## Si₃N₄/GaN stack with interfaces on the polar GaN faces, N atom (bonded to 2 Si at 1.73 to 1.75 Å and 1 Ga at 1.94 Å; 0.0 Å from the defect's centre; 1.2 Å into the amorphous Si3N4 from the interface at the Ga face (0001) of GaN) at an N dangling bond (backed by two Si and one Ga) (charge -1; 1.2 Å into the amorphous Si3N4 from the interface at the Ga face (0001) of GaN) in a stack
PBEsol ΔSCF on HSE06 geometries results
remark: atoms' shifts narrowly missed their lab check; one small model of the interface; includes this model's interface dipole
N 1s CLS vs. the mean BE in the defect-free GaN interior: -0.98 eV
initial-state N 1s CLS vs. the mean line of the defect-free GaN interior: -1.48 eV
final-state shift ΔE_fin(N 1s) relative to the defect-free GaN interior mean: 0.50 eV

## perovskite-type BaTiO₃ in which sodium replaces 1 of the barium atoms and tantalum replaces 1 of the titanium atoms in 8 formula units, one quasi-random cell, stress-free, space group Cm, pseudocubic axes a ≤ b ≤ c, single domain at 0 K and fixed strain
DFT (PBEsol) results
remark: the same calculation in r2SCAN+rVV10 missed its lab check; the cell is polar, so this may be a frozen ferroelectric's response
large-signal permittivity along b over ±1 MV/cm: 68.0
field-induced polarization at 1 MV/cm along the b axis, for the stiffer field polarity: 4.60 μC/cm²
energy storage density at 1 MV/cm along b, in the stiffer direction: 2.20 J/cm³
P_ind along b at 1 MV/cm (softer field polarity): 7.27 μC/cm²
energy-storage density W at E = 1 MV/cm (E ∥ b, softer polarity): 4.14 J/cm³